Crystal	System	Theory	Remark	Solution energy (taking up rock-salt CaO and giving off monoclinic HfO2) [eV per Ca]	Change in E_vac(dopant side) − E_vac(far side) due to doping [eV]
free-standing HfO2 slab (parent phase: monoclinic P21/c, orientation: (-111), cation layers: 6)	1 substitutional Ca (Hf site, second cation layer) and 1 V_O per 44 Å² supercell, clean slab	r²SCAN+rVV10	not checked against measurements	1.272	-0.41